DFT results

low-density amorphous structure of InGaZnO4 at 5.53 grams per cubic centimetre, Zn atom (bonded to 4 O at 1.92 to 1.99 Å) (the higher in coupling of 2 such), defect-free quenched configuration #6; LAK on r2SCAN geometries (remark: such values missed their lab check; a learned potential made the glass); QCC C_Q for Zn-67 -8.0 MHz